Simulation summary

Within HSE06 on r2SCAN geometries, an O atom (neighbours Ga at 1.91 Å (which has 5 O), Zn at 1.91 Å (4 O), Ga at 1.92 Å (4 O); 3.11 Å from the defect) at an O vacancy (charge +1; the missing O was bonded to 1 In, 1 Ga and 2 Zn; nearest metals Zn at 1.6 Å, Ga at 1.9 Å, Zn at 2.3 Å, In at 3.0 Å and Ga at 3.2 Å) in InGaZnO4 (amorphous) (remark: not checked against measurements; a learned potential made the glass; the structure isn't a minimum in HSE06; this form is never the stable one in HSE06) is found to have an isotropic component of the ¹⁷O hyperfine tensor of -66.0 MHz, a principal ¹⁷O HFCC (smallest in magnitude) of -48.0 MHz, an oxygen-17 principal hyperfine parameter A of intermediate magnitude of -49.0 MHz and a largest-magnitude principal value of the ¹⁷O hyperfine tensor of -102 MHz.